[one-shot HSE06 on r2SCAN+rVV10 orbitals and geometries] free-standing Hf0.5Zr0.5O2 slab (parent phase: polar orthorhombic Pca21, orientation: (001), cation layers: 3), polarization along c, alternating Hf and Zr planes, 1×2 supercell, 1 O²⁻ moved from the negative to the positive surface per 53 Å² cell (remark: not checked against measurements): parent-crystal ΔE vs. bulk monoclinic (P21/c) = 66.7 meV per cation